DFT results

compound; symmetry; case; theory; remark; result
B3 HfN; -; +2% biaxial strain parallel to (110), zero out-of-plane strain; PBE; -; "near-Fermi-level density of states (DOS, window half-width ≈ 0.2 eV) 0.334 states/eV per atom; average vF 7.281 10⁵ m/s"
SnSiO₄; P2; ε_[010] = -2%, uniaxial; r2SCAN; -; "distance from Si to its farthest first-shell neighbor 1.645 Å; average strain perpendicular to the loading direction 0.393 %"
GeSi2O6; C2; -2.25% biaxial strain in the (100) plane; PBE; -; V/N 13 Å³/atom
Ta₂WMo₂; Fmmm; ε_[001] = -1.6%, uniaxial; EAM (force field); -; "strain energy 3.676 meV atom⁻¹; σ (uniaxial, tension positive) -4.433 GPa"
BaSr₃; Fm3̄m; -; PBE+SOC; -; "near-Fermi-level density of states (DOS, window half-width ≈ 0.2 eV) 1.409 states/eV per atom; average vF 2.258 10⁵ m/s; Hill-averaged shear modulus GH 5.58 GPa; VRH-averaged elastic modulus E 14.32 GPa; elastic tensor component C11 13.09 GPa; elastic tensor component C12 9.90 GPa"
β-Si₃N₄; -; (0001) biaxial strain, ε = +1%; GFN1-xTB (tight binding); -; "hole eff. mass (directional harmonic avg.) 1.759 m0; strain energy 2.897 meV atom⁻¹; average in-plane normal stress (+ tensile, − compressive) 4.040 GPa"
HfSTe; -; sheet; r2SCAN; doubtful; EA 4.6 eV
Hf2TaNbC4; C2/m; +3% biaxial strain in the (001) plane; PBEsol; -; "near-Fermi-level density of states (DOS, window half-width ≈ 0.2 eV) 0.312 states/eV per atom; strain energy 39.68 meV atom⁻¹; average in-plane normal stress (+ tensile, − compressive) 17.35 GPa"